{"formula": "InGaZnO4 in the amorphous phase", "case": "Zn atom (bonded to 4 O; 3.61 Å from the defect) at an O vacancy (charge +2; the missing O was bonded to 1 In and 2 Ga; nearest metals Ga at 1.9 Å, Ga at 2.2 Å, In at 2.3 Å, Zn at 2.8 Å and Zn at 2.9 Å)", "xc": "LAK on r2SCAN geometries", "remark": "such values missed their lab check; a learned potential made the glass", "quadrupole coupling C_Q of ⁶⁷Zn [MHz]": 23.9}
{"formula": "amorphous GaZnO_x (Ga/Zn = 1/2)", "case": "Zn atom (bonded to 4 O at 1.88 to 2.04 Å), defect-free quenched configuration #1", "xc": "HSE06 on r2SCAN geometries", "remark": "such values missed their lab check; a learned potential made the glass", "quadrupole coupling C_Q of ⁶⁷Zn [MHz]": -24.4}
{"formula": "amorphous In-Ga-Zn oxide (In:Ga:Zn = 1:1:2)", "case": "Zn atom (bonded to 5 O at 1.96 to 2.32 Å), defect-free, quenched sample 4", "xc": "LAK on r2SCAN geometries", "remark": "such values missed their lab check; a learned potential made the glass", "quadrupole coupling C_Q of ⁶⁷Zn [MHz]": -8.3}
{"formula": "non-crystalline In–Ga–Zn oxide with [In]:[Ga]:[Zn] = 2:1:2", "case": "Zn atom (bonded to 4 O at 1.95 to 2.12 Å), defect-free quenched configuration #4", "xc": "HSE06 on r2SCAN geometries", "remark": "such values missed their lab check; a learned potential made the glass", "quadrupole coupling C_Q of ⁶⁷Zn [MHz]": 21.7}
{"formula": "non-crystalline In–Ga–Zn oxide with [In]:[Ga]:[Zn] = 4:2:3", "case": "Zn atom (bonded to 5 O; to 4 O without the defect; 2.46 Å from the defect) at interstitial H (charge +1; as a hydroxyl; nearest metals Zn at 2.5 Å, Zn at 2.5 Å, In at 2.5 Å, Ga at 2.8 Å and Ga at 2.8 Å)", "xc": "HSE06 on r2SCAN geometries", "remark": "such values missed their lab check; a learned potential made the glass", "quadrupole coupling C_Q of ⁶⁷Zn [MHz]": -13.2}
{"formula": "amorphous In-Ga-Zn oxide (In:Ga:Zn = 2:1:3)", "case": "Zn atom (bonded to 5 O; 2.57 Å from the defect) at interstitial H (charge -1; as a hydroxyl; nearest metals Zn at 2.5 Å, Zn at 2.5 Å, Zn at 2.6 Å, In at 2.7 Å and In at 2.7 Å)", "xc": "DFT-r2SCAN", "remark": "such values missed their lab check; a learned potential made the glass; metals trap two of the electrons, and in HSE06 such forms are almost never as stable as charge +1; includes a lasting rearrangement of the glass", "quadrupole coupling C_Q of ⁶⁷Zn [MHz]": -28.7, "field-gradient asymmetry η": 0.72}
{"formula": "amorphous In-Zn oxide (In:Zn = 1:1)", "case": "Zn atom (bonded to 5 O at 1.94 to 2.35 Å), defect-free, quenched sample 3", "xc": "HSE06 on r2SCAN geometries", "remark": "such values missed their lab check; a learned potential made the glass", "quadrupole coupling C_Q of ⁶⁷Zn [MHz]": -21.4}
{"formula": "amorphous InZnO_x (In/Zn = 1/3)", "case": "Zn atom (with a share of the trapped electrons; neighbours O at 1.85, 1.89 and 2.04 Å; nearest metal Zn at 2.61 Å; 1.92 Å from the defect) at an O vacancy (charge 0; the missing O was bonded to 1 In and 3 Zn; nearest metals Zn at 1.7 Å, In at 1.9 Å, Zn at 1.9 Å, Zn at 2.2 Å and Zn at 3.0 Å)", "xc": "LAK on r2SCAN geometries", "remark": "such values missed their lab check; a learned potential made the glass; it may ionize in a larger cell; the sign means little, as η is near 1", "quadrupole coupling C_Q of ⁶⁷Zn [MHz]": 38.3, "field-gradient asymmetry η": 0.99}
{"formula": "non-crystalline In–Ga–Zn oxide with [In]:[Ga]:[Zn] = 1:1:4", "case": "Zn atom (bonded to 4 O at 1.92 to 2.07 Å), defect-free quenched configuration #4", "xc": "DFT-r2SCAN", "remark": "such values missed their lab check; a learned potential made the glass; the sign means little, as η is near 1", "quadrupole coupling C_Q of ⁶⁷Zn [MHz]": -19.9, "field-gradient asymmetry η": 0.92}
{"formula": "non-crystalline In–Ga–Zn oxide with [In]:[Ga]:[Zn] = 3:1:1", "case": "Zn atom (bonded to 4 O; 2.74 Å from the defect) at an O vacancy holding one H (charge +1; as H on metal; the missing O was bonded to 1 In and 3 Zn; nearest metals In at 2.0 Å, Zn at 2.1 Å, Zn at 2.2 Å, Zn at 2.7 Å and Zn at 3.2 Å)", "xc": "DFT-r2SCAN", "remark": "such values missed their lab check; a learned potential made the glass", "quadrupole coupling C_Q of ⁶⁷Zn [MHz]": 26.2, "field-gradient asymmetry η": 0.07}
{"formula": "non-crystalline In–Ga–Zn oxide with [In]:[Ga]:[Zn] = 1:3:6", "case": "Zn atom (bonded to 4 O; 2.06 Å from the defect) at an O vacancy (charge +2; the missing O was bonded to 1 Ga and 3 Zn; nearest metals Zn at 2.1 Å, Ga at 2.3 Å, Zn at 2.5 Å, Zn at 2.6 Å and Zn at 3.1 Å)", "xc": "HSE06 on r2SCAN geometries", "remark": "such values missed their lab check; a learned potential made the glass; includes a lasting rearrangement of the glass", "quadrupole coupling C_Q of ⁶⁷Zn [MHz]": 30.1}
{"formula": "non-crystalline In–Ga–Zn oxide with [In]:[Ga]:[Zn] = 3:1:2", "case": "Zn atom (bonded to 4 O; 2.91 Å from the defect) at an O vacancy (charge +2; the missing O was bonded to 2 In, 1 Ga and 1 Zn; nearest metals In at 2.1 Å, In at 2.3 Å, Ga at 2.4 Å, Zn at 2.9 Å and Ga at 3.3 Å)", "xc": "DFT-r2SCAN", "remark": "such values missed their lab check; a learned potential made the glass; includes a lasting rearrangement of the glass", "quadrupole coupling C_Q of ⁶⁷Zn [MHz]": -32.0, "field-gradient asymmetry η": 0.60}
{"formula": "amorphous In-Ga-Zn oxide (In:Ga:Zn = 1:3:2)", "case": "Zn atom (bonded to 4 O; 3.76 Å from the defect) at an O vacancy (charge 0; the missing O was bonded to 1 In and 2 Ga; nearest metals Ga at 1.5 Å, Ga at 1.6 Å, In at 2.7 Å, Zn at 3.3 Å and In at 3.5 Å)", "xc": "DFT-r2SCAN", "remark": "such values missed their lab check; a learned potential made the glass", "quadrupole coupling C_Q of ⁶⁷Zn [MHz]": -29.0, "field-gradient asymmetry η": 0.46}
{"formula": "non-crystalline In–Ga–Zn oxide with [In]:[Ga]:[Zn] = 2:1:1", "case": "Zn atom (bonded to 4 O; 3.98 Å from the defect) at interstitial H (charge -1; as H on metal; nearest metals Ga at 1.7 Å, Ga at 1.7 Å, Ga at 2.8 Å, Ga at 3.1 Å and Zn at 3.3 Å)", "xc": "HSE06 on r2SCAN geometries", "remark": "such values missed their lab check; a learned potential made the glass; usually not the lowest form at this charge", "quadrupole coupling C_Q of ⁶⁷Zn [MHz]": 26.7}
{"formula": "non-crystalline In–Ga–Zn oxide with [In]:[Ga]:[Zn] = 5:1:6", "case": "Zn atom (bonded to 4 O at 1.94 to 2.14 Å), defect-free quenched configuration #3", "xc": "HSE06 on r2SCAN geometries", "remark": "such values missed their lab check; a learned potential made the glass", "quadrupole coupling C_Q of ⁶⁷Zn [MHz]": -25.8}